DFT results

According to DFT (r2SCAN), ordered GaP0.25As0.75 (Amm2, No. 38) (biaxial ε∥ = -3%, (001) plane) has an a of 3.851 Å, a length of lattice vector b of 7.700 Å, a lattice parameter c of 11.50 Å, a crystallographic density Dx of 5.207 g/cm3, a mean distance to the closest neighbouring atom of 2.382 Å and a smallest first-neighbour distance of phosphorus of 2.357 Å.

At the DFT-PBE level, the copper manganese antimonide CuMnSb (I-4m2, No. 119) (biaxial ε∥ = -1%, (001) plane) shows an a of 4.278 Å, a lattice parameter c of 6.132 Å, a crystallographic density Dx of 7.110 g/cm3, a mean distance to the closest neighbouring atom of 2.632 Å, a smallest first-neighbour distance of antimony of 2.632 Å and a largest Sb–ligand distance in the first coordination shell of 2.632 Å.